First-principles data

[r2SCAN+rVV10] clean (111) surface of rhodium, gain peak (mostly the C-H stretch of CH3 bonded to two Rh) in the infrared difference spectrum (after less before, reacting groups only, field normal to the surface, 20 cm-1 line width) of the step OMe* → O* + CH3* (earlier: OMe is adsorbed alone), 1.0 nm² cell (remark: such values missed their lab check in r2SCAN+rVV10; the product may have lower forms): vibrational frequency in the harmonic approximation = 2482 1/cm
[rev-vdW-DF2] clean (0001) surface of ruthenium, band of the antisymmetric deformation of CH3 bonded to C (2 modes per cell) at the reacting site before the step Et* → CH2=CH2* + H* (earlier: Et is adsorbed alone), 1.0 nm² cell (remark: such values missed their lab check in r2SCAN+rVV10): harmonic band position averaged over modes with intensities as weights = 1421 1/cm
[r2SCAN] zinc-blende GaAs in F-43m, Be on Ga's site next to interstitial Li, charge 0, C3v symmetry, local vibrational mode: the 4th highest of 4 (remark: may depend on the cell's size and k-points): vibrational frequency in the harmonic approximation = 325 1/cm, ω_harm (⁶Li substituted for ⁷Li at the defect Li) = 344 1/cm
[PBEsol] hydroxylated α-cristobalite SiO2(101) (single silanols, 4.9 OH/nm²), band of the torsion of OH bonded to Si (one mode per cell) at the reacting site before the step O-HfI3* + H → O-HfI2* + HI (earlier: HfI4 binds at O-H and loses I as HI), 1.6 nm² cell (remark: such values missed their lab check in r2SCAN+rVV10): vibrational frequency in the harmonic approximation = 477 1/cm
[PBEsol] 2H-WSe2, defect pair of rhenium incorporated on the tungsten sublattice and a hydrogen interstitial defect (Re(W)–H(i)), 2H polytype, at the measured lattice, charge +1, C2v symmetry, local vibrational mode: the highest of 3: ω_harm (72-site cell, 1 k-point) = 1349 1/cm
[HSE06 at r2SCAN's lattice] ZB InP, defect pair of carbon incorporated on the phosphorus sublattice and a phosphorus-on-indium antisite (C(P)–P(In)), charge +1, C3v symmetry, local vibrational mode: the 3rd highest of 8 found about its light atoms (remark: further local modes may be missing; may lie within the host's longitudinal optical band): ω_harm (64-site cell, 1 k-point) = 355 1/cm
[rev-vdW-DF2] (10-10) surface of β-Si3N4 bearing 4.5 NH2 and 4.5 NH per square nanometer, band of the antisymmetric N-H stretch of NH2 bonded to Si (2 modes per cell) at the reacting site after the step N-H* + HfCl4 → N-HfCl3* + HCl, 1.3 nm² cell (remark: such values missed their lab check in r2SCAN+rVV10; the product may have lower forms): harmonic band position averaged over modes with intensities as weights = 3503 1/cm
[r2SCAN+rVV10] otherwise H-passivated Si(001)-(2×1) surface, band of the Si-Cl stretch of Cl bonded to Si (one mode per cell) at the reacting site before the step Cl* + H* → HCl(g) (with one atom from each of two neighbouring top atoms that aren't dimerised (SiH-Cl and GeH-H); each site atom also has an outer H), 2.4 nm² cell: vibrational frequency in the harmonic approximation = 532 1/cm, harmonic frequency with H replaced by D = 525 1/cm
[PBEsol] bare Mo(110), band of the in-plane vibration of H bonded to three Mo (mixed with the up-and-down vibration of H bonded to three Mo; the lower in wavenumber of 2 such; one mode per cell) at the reacting site after the step AlHMe2 → AlMe2* + H*, 1.1 nm² cell (remark: such values missed their lab check in r2SCAN+rVV10; the product may have lower forms): vibrational frequency in the harmonic approximation = 691 1/cm
[r2SCAN+rVV10] hydroxylated monoclinic ZrO2(001), with 7.5 bridging OH per nm², band of the O-H stretch of OH bonded to two Zr (one mode per cell) at the reacting site after the step O-H* + HfCl4 → O-HfCl3* + HCl, 1.1 nm² cell (remark: such values missed their lab check in r2SCAN+rVV10; the product may have lower forms): vibrational frequency in the harmonic approximation = 3812 1/cm, anharmonic wavenumber estimated from a Morse potential = 3624 1/cm, harmonic frequency with H replaced by D = 2775 1/cm
[HSE06 at r2SCAN's lattice] zinc-blende GaP in F-43m, N on P's site next to interstitial H, charge -1, C2v symmetry, local vibrational mode: the 3rd highest of 6, a bend or wag of H across its bonds to Ga and Ga (remark: the cell may be too small): ω_harm (64-site cell, 1 k-point) = 798 1/cm
[r2SCAN+rVV10] hydroxyl-covered wurtzite-type ZnO(0001) with 5.6 bridged OH groups per nm², band of the O-H stretch of weakly hydrogen-bonded OH bonded to three Zn (one mode per cell) at the reacting site after the step O-H* + SiMe3(NMe2) → O-SiMe3* + HNMe2, 1.1 nm² cell (remark: such values missed their lab check in r2SCAN+rVV10; the slab has an unscreened polarization field; the product may have lower forms): vibrational frequency in the harmonic approximation = 3808 1/cm, harmonic frequency with H replaced by D = 2773 1/cm